[Co(NH3)3(OH)]+ (solvent: water), tetrahedral, quartet by B3LYP-D4/C-PCM with no outer waters → bond length r(O-H) at the H bearing the most positive charge 0.968 Å, vibrational ZPE 331.4 kJ mol⁻¹, coordination number of cobalt 4
pair of neutral As and Lu atoms in vacuum, lowest electronic state found, interaction energy divided by the bare nuclear Coulomb repulsion by scalar-relativistic r2SCAN (remark: not checked against measurements) → screening function at an interatomic distance of 1.4 Å 0.00125, screening function at an interatomic distance of 1.5 Å 0.000854, screening function at an interatomic distance of 1.6 Å 0.000560, screening function at an interatomic distance of 1.8 Å 0.000169, screening function at an interatomic distance of 2 Å -5.3e-05, screening function at an interatomic distance of 2.2 Å -0.000161
a-InGaZnO4 at a low density of 5.24 g/cm³, Zn atom (bonded to 5 O; to 4 O without the defect; 2.76 Å from the defect) at an O vacancy (charge +2; the missing O was bonded to 1 In, 1 Ga and 1 Zn; nearest metals In at 1.8 Å, Zn at 2.1 Å, Ga at 2.5 Å, Zn at 2.8 Å and Zn at 3.1 Å) by LAK on r2SCAN geometries (remark: such values missed their lab check; a learned potential made the glass; includes a lasting rearrangement of the glass) → QCC C_Q for Zn-67 21.6 MHz
Pt substituting for one W atom in the first layer of the W(100) surface by rev-vdW-DF2 (remark: this method missed its lab check on pure metals) → substitution energy of Pt for W relative to bulk Pt and bulk W -1.55 eV, segregation energy relative to the equivalent site 4.6 Å below the surface (negative if this site is favored) -2.29 eV
the reaction Ru(tmm)(CO)3* → Ru(CH2C(CH)CH2)(CO)3* + H* on Ru(0001), tmm: trimethylenemethane by optB88-vdW//rev-vdW-DF2 (remark: this method puts whole depositions too far uphill; a ligand is bound by another atom than usual) → ΔrE for separately adsorbed species -0.76 eV
CF4 on α-cristobalite SiO2(101) with 4.9 single silanols per nm², intact molecule, surface coverage 0.61 nm^-2 by HSE06-D3//r2SCAN+rVV10 (remark: the same calculation in r2SCAN+rVV10 missed its lab check) → E_ads (negative for stable adsorption) -0.17 eV
β-Si3N4(0001) with 6.0 OH and 6.0 NH per nm², reaction [C4H12NSi]* + Ru(tmm)(CO)3 → [C4H12NSi]Ru(tmm)(CO)2* + CO (Ru(tmm)(CO)3 = tricarbonyl(trimethylenemethane)ruthenium) at a full inhibitor layer of bis(dimethylamino)dimethylsilane (bound by SiMe2(NMe2)2 + H* → SiC4H12N* + C2H7N; 2.0 per nm²), less one molecule per cell,, 1.50 nm² cell, gas at 10 Pa by transition-state theory on r2SCAN+rVV10 (remark: not checked against measurements; an unconfirmed saddle; the slab has a lower form; with estimated vibrations) → base-10 logarithm of the per-site net rate in s⁻¹ at 150 °C, assuming no competing reactions -22.0, base-10 logarithm of the per-site net rate in s⁻¹ at 250 °C, assuming no competing reactions -18.1, base-10 logarithm of the per-site net rate in s⁻¹ at 350 °C, assuming no competing reactions -15.4
clean m-HfO2(001), O atom (in O2; bonded to O, and to 2 Hf of the surface; O-O 1.40 Å, O-surface Hf 2.19 to 2.30 Å) of reacted O3 (split into O2 (on Hf) and O (on Hf and O)), adsorbed at an areal density of 0.95/nm² by r2SCAN on r2SCAN+rVV10 geometries (remark: the surface is metastable, as it has a lower form; other products may be lower) → Bader effective charge of oxygen in the ground state -0.53 e
amorphous Ta2O5 surface bearing 4.7 OH groups per nm², reaction O-H* + Hf(NMe2)4 → O-Hf(NMe2)3* + HNMe2 (Hf(NMe2)4 = tetrakis(dimethylamido)hafnium) at a full inhibitor layer of (dimethylamino)trimethylsilane (bound by SiMe3(NMe2) + H* → SiC3H9* + C2H7N; 3.9 per nm²), less one molecule per cell,, cell footprint 1.27 nm² by rev-vdW-DF2//r2SCAN+rVV10 (remark: not checked against measurements; an unconfirmed saddle; one patch of a glass that a learned potential made; the slab has a lower form) → ETS − E(separated reactants) -0.25 eV, activation energy Ea referenced to the adsorbed state 0.31 eV
SbOF⁻ formation by gas-phase elimination of atomic O from SbO2F⁻ by ωB97M-V//ωB97X-D3(BJ) (remark: not checked against measurements; unsure, as CCSD(T) disagrees) → 0 K dissociation energy 3.74 eV
an isolated pair of neutral Ru and Pd atoms, lowest electronic state found, relative to the separate atoms by scalar-relativistic MP2 (remark: not checked against measurements) → E_int at R = 0.4 Å 5561.8 eV, E_int at R = 0.45 Å 3952.2 eV, E_int at R = 0.5 Å 2906.3 eV, E_int at R = 0.6 Å 1659.6 eV, E_int at R = 0.7 Å 964.9 eV, E_int at R = 0.8 Å 554.8 eV
transition state of the gas-phase abstraction Al(CH3CH(CH3)O)(CH3)2 + OH → Al(CH3CH(CH2)O)(CH3)2 + H2O, doublet-state reaction by ωB97X-D3(BJ) → length of the breaking C–H bond 1.20 Å, Mayer bond order of the breaking C–H bond 0.71, r(O–H) for the bond being formed 1.49 Å, O–H Mayer bond order (forming bond) 0.28
bare (110)-oriented molybdenum surface, O atom (in C5H13O2Si; bonded to C and Si) of reacted Si(nPr)(OMe)3 (split into C5H13O2Si (on Mo) and CH3O (on Mo)), adsorbed at an areal density of 0.65/nm² by r2SCAN ΔSCF on r2SCAN+rVV10 geometries (remark: not checked against measurements; other products may be lower) → core-level O 1s binding-energy shift (relative to O bonded to C and Si in gaseous Si(nPr)(OMe)3, after adding the adsorbate-free surface's work function) -0.90 eV, initial-state part of the O 1s shift (relative to O bonded to C and Si in gaseous Si(nPr)(OMe)3, after adding the adsorbate-free surface's work function) 1.30 eV, final-state (screening) part of the O 1s shift (relative to O bonded to C and Si in gaseous Si(nPr)(OMe)3, after adding the adsorbate-free surface's work function) -2.20 eV
amorphous oxide with a metal composition of In:Ga:Zn = 4:2:3, O atom (bonded to 1 In and 2 Ga; 3.05 Å from the defect) at an O vacancy (charge 0; the missing O was bonded to 2 In and 2 Zn; nearest metals In at 1.7 Å, In at 2.2 Å, Zn at 2.2 Å, Zn at 2.6 Å and In at 3.4 Å) by r2SCAN meta-GGA (remark: such values missed their lab check; a learned potential made the glass) → ¹⁷O quadrupolar coupling constant C_Q 5.59 MHz, quadrupolar asymmetry parameter ηQ 0.81
Ta in place of Hf at the 180° domain wall on (100) in polar orthorhombic (Pca21) Hf0.5Zr0.5O2, with the tetragonal pattern reversed and the polar layers in register, cations ordered in planes that alternate along c, charge +1, defect at (0, 0, 0) of the non-polar parent's cell, one defect per 51 Å² of wall, wall moving with oxygen crossing the cation plane by HSE06 on r2SCAN+rVV10 geometries (remark: not checked against measurements) → domain-wall motion barrier without the defect, for the same wall area 0.106 eV
H–Si(110) (one Si–H bond per top-layer atom), C atom (in C3H9Si; bonded to 3 H and Si; one of 3 alike) of the adsorbed product of the step Si-H* + SiMe3(NMe2) → Si-SiMe3* + HNMe2, adsorbed at an areal density of 0.80/nm² by r2SCAN ΔSCF on r2SCAN+rVV10 geometries (remark: not checked against measurements; the product may have lower forms) → ΔEB(C 1s) relative to C bound to one Si and 3 H in gaseous (CH3)3SiN(CH3)2 -1.00 eV, initial-state contribution to the C 1s core-level shift relative to C bonded to 3 H and Si in gas-phase SiMe3(NMe2) 0.51 eV, final-state component of the C 1s CLS vs C bonded to 3 H and Si in Me3SiNMe2(g) -1.51 eV
polar orthorhombic (Pca21) HfO2 with Al on 3.12% of the cation sites, Gd on 3.12% of the cation sites and compensating vacancies on 1.56% of the O sites, stress-free, one quasi-random Hf30AlGdO63 cell, single domain, axis 1 the long one and 3 along the polarization as counted from fluorite by DFT (PBEsol) (remark: not checked against measurements) → piezoelectric coefficient d33 -2.2 pm/V, piezoelectric coefficient d31 -3.6 pm/V, piezoelectric coefficient d32 -1.6 pm/V, piezoelectric coefficient d15 -2.8 pm/V, piezoelectric coefficient d24 8.9 pm/V, thin-film piezoelectric coefficient d33,f along c, substrate-clamped -3.69 pm/V
pair of neutral Ti and Hf atoms in vacuum, lowest-lying state found, measured from the free-atom dissociation limit by scalar-relativistic r2SCAN (remark: not checked against measurements; r2SCAN's free Ti atom has a configuration that isn't the lowest in CCSD(T); lacks spin-orbit coupling, which matters here) → E_int at R = 1 Å 127.7 eV, E_int at R = 1.1 Å 78.89 eV, E_int at R = 1.2 Å 48.84 eV, E_int at R = 1.3 Å 29.35 eV, E_int at R = 1.4 Å 16.95 eV, E_int at R = 1.5 Å 9.189 eV
zero-bias MIM junction of FE Hf0.5Zr0.5O2(001) (Pca2_1) with Mo(110) on both sides, film thickness 8 cation layers, ordered cations, bcc Mo constrained to the film's in-plane lattice, abrupt junctions, one domain, P vs. cubic fluorite, top interface fully Al-substituted in its last cation plane and deficient by 1/2 O per cation of that plane, P towards the substituted interface by PBEsol on r2SCAN+rVV10 geometries (remark: not checked against measurements) → out-of-plane electric field E_film (negative if opposed to the polarization P) -3.1 MV/cm
Si(CH3)2(N(C(CH3)(NCH3))(CH3)) adsorbed on Cu(111) by r2SCAN+rVV10//rev-vdW-DF2 (remark: the same calculation in rev-vdW-DF2 missed its lab check) → formation energy relative to CH4(g), NH3(g), SiH4(g) and H2(g) 3.64 eV
AlCl3 on the pristine SrO-terminated (001) surface of tetragonal SrTiO3, intact molecule, surface coverage 0.83 nm^-2 by rev-vdW-DF2//r2SCAN+rVV10 (remark: not checked against measurements; the real surface's reconstruction is left out) → binding energy relative to ½ Al2Cl6 (negative = more stable than ½ Al2Cl6) -3.47 eV
the gas-phase dissociation SiPh(OMe)⁻ → Si(OMe)⁻ + Ph by ωB97M-V//ωB97X-D3(BJ) (remark: not checked against measurements) → 0 K dissociation energy 3.83 eV
amorphous oxide with a metal composition of In:Ga:Zn = 4:1:1, In atom (bonded to 6 O at 2.09 to 2.34 Å), non-defective cell, melt-quench realization 3 by r2SCAN with semicore states (remark: such values missed their lab check, which had only other elements; a learned potential made the glass) → ¹¹⁵In quadrupolar coupling constant C_Q -210 MHz
H abstraction from adsorbed AlH2(N(CH3)2), giving AlH(N(CH3)2)* + H*, on Al-terminated Al3Ti(110) by r2SCAN+rVV10//rev-vdW-DF2 (remark: this method puts whole depositions too far uphill) → ΔrE for separately adsorbed species 0.05 eV
gas-phase reaction Al(CH3)BrCl → Al(CH3)Br + Cl by CCSD(T)//PBE0-D3(BJ) (remark: not checked against measurements) → reaction enthalpy ΔrH at T = 298 K 490.7 kJ mol⁻¹
Sn-doped GaAs (F-43m, 6.25% of Ga sites substituted, 1.4×10²¹ cm⁻³), without spin-orbit coupling, periodic arrangement of neutral dopant atoms, undoped bulk r2SCAN cell dimensions by TASK on r2SCAN geometries (remark: not checked against measurements; the sampled k-points may miss some valleys) → Fermi level referenced to the CBM in the charged, jellium-compensated undoped cell with as many conduction electrons 0.802 eV
Bi-doped InP (F-43m, 6.25% of P sites substituted, 1.2×10²¹ cm⁻³), regular array of uncharged dopant atoms, r2SCAN+rVV10-optimized cell of the undoped host, spin-orbit effects omitted by TASK on r2SCAN geometries (remark: not checked against measurements) → scattering potential of the dopant for conduction electrons (product of cell volume and r.m.s. matrix element, wave vector change 1.07 Å⁻¹, 0.81 eV from the band edge) 23 eV Å³
fluorine substituting for oxygen in amorphous Ga2O3, O site with original O–Ga bond lengths of 1.86, 1.94, 2.05 and 2.08 Å, EF at the CBM, referenced to ½F2 and ½O2 by r2SCAN meta-GGA (remark: a learned potential made the glass; not checked against measurements; one site in one model; a lower form of another sort isn't counted) → E^f (q = +1) 0.17 eV
H2O/HfSi(210) (Si termination, lattice parameters b < c < a) by detailed balance with unit sticking on rev-vdW-DF2 (remark: this method missed its lab check on binding energies) → lg(k_des/s⁻¹) at T = 200 °C 5.7, lg(k_des/s⁻¹) at T = 300 °C 7.3, lg(k_des/s⁻¹) at T = 400 °C 8.4
intermetallic Zr2Rh (space group I4/mcm, No. 140), r2SCAN lattice parameters and atomic positions by r2SCAN + SOC (remark: the lattice has imaginary phonons at 295 K in one or more functionals) → ballistic conductance per unit area across the (001) plane 0.604 ×10¹⁵ S/m², ballistic conductance per unit area across the (100) plane 0.680 ×10¹⁵ S/m², ballistic conductance per unit area across the (110) plane 0.674 ×10¹⁵ S/m², ballistic conductance per unit area across the (101) plane 0.660 ×10¹⁵ S/m², ballistic conductance per unit area across the (111) plane 0.677 ×10¹⁵ S/m²
pre-reactive complex for gas-phase ligand exchange between WOCl4 and Al(C2H5)3 to form WO(C2H5)Cl3 and Al(C2H5)2Cl, total electron spin 0 by PBE0-D3(BJ)//ωB97X-D3(BJ) (remark: not checked against measurements) → relative enthalpy ΔH at 298 K (isolated reactants taken as zero) -49.2 kJ mol⁻¹
gas-phase reaction Be(OEt)2 → Be(OEt) + OEt by PBE0-D3(BJ) → R(Be-O_LG) in the reactant, LG = leaving group 1.413 Å, total Mayer-Wiberg bond order to the leaving ligand 0.44, relaxed force constant of the breaking bond 408 N/m, sum of Bader atomic charges over the leaving ligand in the reactant -0.86 e, vertical bond dissociation energy, electronic energy only 507 kJ mol⁻¹